Calculated properties

rev-vdW-DF2 predicts that SiH4_ads + Br_ads → SiH3_ads + HBr_ads on the ScSi(010) surface (axes c < a < b) terminated by both Sc and Si has a Si-H distance in the transition state (breaking bond) of 3.18 Å, a H-Br distance in the transition state (forming bond) of 1.48 Å, a magnitude of the transition state's imaginary frequency (rigid slab) of 99 cm-1, a net Bader charge on the adsorbate in the transition state of -1.27 e and a zero-point correction to the forward barrier of -0.13 eV. rev-vdW-DF2 gives the surface reaction SiH3CH2CHCH2_ads → SiH2CH2CHCH2_ads + H_ads on NiSi(010) terminated by both Ni and Si atoms (axis convention b < a < c) a Si-H distance in the transition state (breaking bond) of 2.32 Å, a magnitude of the transition state's imaginary frequency (rigid slab) of 430 cm-1, a net Bader charge on the adsorbate in the transition state of -1.18 e and a zero-point correction to the forward barrier of -0.05 eV. rev-vdW-DF2 gives the surface reaction SiH3CH3* → SiH2CH3* + H* over CoSi(100) (Co/Si termination) at a Me-amd coverage of 3.2 per nm² (1.56 nm² cell, Me-amd: N,N'-dimethylacetamidinate) (remark: the layer has a lower arrangement that the search missed) a Si-H distance in the transition state (breaking bond) of 2.58 Å, a magnitude of the transition state's imaginary frequency (rigid slab) of 405 cm-1, a net Bader charge on the adsorbate in the transition state of -0.59 e and a zero-point correction to the forward barrier of -0.04 eV.